Calculated properties

Q: What does rev-vdW-DF2 give for F absorbed interstitially just under the Sc-terminated ScSi(010) surface (axes c < a < b, the most weakly bound atom of an adsorbed layer of 5.2 F atoms/nm² (3 per cell), with the others left on the surface, most stable site 2.15 to 4.3 Å deep)?
A: The ν_min(F) (lowest of 3 modes, fixed host) is 313 cm-1, the F local vibrational mode (LVM) frequency, middle of three, host frozen is 315 cm-1 and the frozen-host frequency of the hardest of the three vibrational modes of the fluorine atom is 335 cm-1.

Q: What does r2SCAN give for an excess fluorine atom in a-Ru37Ta37N26 (in one cell, at the highest saddle of the easiest endless path, with nearby atoms Ta 2.07, Ta 2.13, Ru 2.14, Ru 2.24 Å away) (remark: a learned potential made the glass; no mode is imaginary here, as the unstable one also moves the host)?
A: The fluorine vibrational wavenumber in the fixed host (lowest of three modes) is 209 cm-1, the vibrational wavenumber of F in the frozen host (intermediate of three modes) is 375 cm-1 and the F vib. freq. (highest of 3, fixed host) is 402 cm-1.

Q: What does rev-vdW-DF2 give for C54-TiSi2(131), Si/Ti termination, with F in a subsurface interstitial site (axes a < b < c, 1.4 F atoms/nm², most stable site up to 2.15 Å deep) (remark: a host atom moved far off its site; metastable, as a structure with a displaced host atom lies lower)?
A: The ν_min(F) (lowest of 3 modes, fixed host) is 247 cm-1, the F local vibrational mode (LVM) frequency, middle of three, host frozen is 310 cm-1 and the frozen-host frequency of the hardest of the three vibrational modes of the fluorine atom is 360 cm-1.